When NiBi$_{2}$ (space group C2/m) is calculated with r²SCAN, the formation energy per atom is 0.02 eV atom⁻¹.